Computed values

## CoPt3Al6 in P3m1, #156
r2SCAN results
density of states N(E) averaged over approximately EF ± 0.2 eV: 0.301 states/eV per atom

## FeSe in R-3m, on the lattice of MnSe
PBEsol results
magnetization M: 0.0 Bohr magnetons per atom

## TiPdSi2 in Pmc21, -2% biaxial strain in the (010) plane
PBE results
computed band gap: 0.0 eV

## PbZn4Se5 in R3m, #160
PET-OMAD-S+D3(BJ) (machine-learned potential) results
mean atomic volume: 24 Å³ per atom

## TiSi4C5 in R3m, #160, -2% isotropic strain within the (0001) plane
GFN1-xTB (tight binding) results
mean atomic volume: 11 Å³ per atom

## In2GeSiO7 in Cm, #8, +2% isotropic strain within the (010) plane
PBEsol results
cell length a: 6.721 Å
b: 8.565 Å
c: 4.943 Å
calculated density: 5.278 g/cm3
average nearest-neighbour interatomic distance: 1.767 Å
shortest O–X distance (X in the first shell): 1.621 Å

## TiTaAl2 in P2/m, #10
PET-OMat-S (machine-learned potential) results
lowest Γ-point phonon frequency excluding acoustic modes (imaginary reported as negative): 109.9 cm-1

## HfTiO4 in C2/m
PBE results
mean atomic volume: 13 Å³ per atom